## Co$_{2}$NiPt$_{3}$Cu$_{6}$ (C2/m)
PBEsol results
DOS near E$_{F}$ (about ±0.4 eV): 0.809 states/eV per atom
spin polarization around the Fermi energy: -50.19 %
Hill shear modulus: 82.75 GPa
VRH Young's modulus: 219.5 GPa
Γ-point frequency of the computational cell's topmost phonon branch: 278.0 cm-1
largest on-site spin moment: 1.663 μB

## Ti$_{3}$MoCuNi (I4/mmm)
LDA (VWN) results
DOS near E$_{F}$ (about ±0.4 eV): 1.124 states/eV per atom

## Mg$_{3}$Y$_{6}$Cu$_{2}$Ni (Cmmm), +1% biaxial strain in the (010) plane, other dimensions held
PBEsol results
DOS near E$_{F}$ (about ±0.4 eV): 0.849 states/eV per atom
energy relative to the unstrained structure: 1.602 meV atom⁻¹
direction-averaged in-plane stress σ$_{ip}$ (positive for tension): 1.125 GPa

## paramontroseite VO2 (Pnma), -2.4% biaxial strain in the (010) plane
r2SCAN results
DOS near E$_{F}$ (about ±0.4 eV): 0.410 states/eV per atom
spin polarization around the Fermi energy: 99.89 %
largest on-site spin moment: 0.905 μB
energy relative to the unstrained structure: 6.781 meV atom⁻¹
direction-averaged in-plane stress σ$_{ip}$ (positive for tension): -4.500 GPa

## Ir$_{4}$CuPd$_{5}$ (P2/m)
AM05 results
DOS near E$_{F}$ (about ±0.4 eV): 1.134 states/eV per atom

## AuAg$_{2}$ (C2/m)
PBEsol results
DOS near E$_{F}$ (about ±0.4 eV): 0.248 states/eV per atom

## In$_{3}$Te$_{2}$S$_{2}$ (C2/m)
TM results
DOS near E$_{F}$ (about ±0.4 eV): 0.230 states/eV per atom

## Hf$_{2}$VS$_{2}$Se$_{3}$Te (Cm)
vdW-DF-cx results
DOS near E$_{F}$ (about ±0.4 eV): 0.451 states/eV per atom
spin polarization around the Fermi energy: 33.08 %
largest on-site spin moment: 1.124 μB